Simulation summary

Task: estimate the r²SCAN result for Al5B3C6 (#8).
Answer: net magnetic moment 0.00 μB/atom

Q: What does r²SCAN give for Ir2FeAl (Fm-3m)?
A: The largest atomic moment is 3.42 μB, the magnetisation is 0.98 T, the size of the spin polarisation at Fermi level is 72 % and the lead of parallel spins over the best other order is 91 meV per magnetic atom.